HoSeBr (Pmmn) / G₀W₀@r2SCAN (remark: 4f levels left out) / computed excess of the least direct gap over the band gap by G0W0, before the exciton: 0.00 eV
AlGeO$_3$ (P$\bar{3}$1m) / G₀W₀@r2SCAN / computed excess of the least direct gap over the band gap by G0W0, before the exciton: 0.00 eV
KLiS2O7 (P-1) / G₀W₀@r2SCAN / computed excess of the least direct gap over the band gap by G0W0, before the exciton: 0.00 eV
liberite (Li$_2$BeSiO$_4$) / G₀W₀@r2SCAN / computed excess of the least direct gap over the band gap by G0W0, before the exciton: 0.29 eV
CsYMo$_2$O$_8$ (P2/c) / G₀W₀@r2SCAN / computed excess of the least direct gap over the band gap by G0W0, before the exciton: 0.02 eV
SnGeO4 (I41md) / G₀W₀@r2SCAN / computed excess of the least direct gap over the band gap by G0W0, before the exciton: 0.00 eV
Li$_6$Zr$_2$O$_7$ (C2/c) / G₀W₀@r2SCAN / computed excess of the least direct gap over the band gap by G0W0, before the exciton: 0.05 eV
BaZnP2O7 (P-1) / G₀W₀@r2SCAN / computed excess of the least direct gap over the band gap by G0W0, before the exciton: 0.00 eV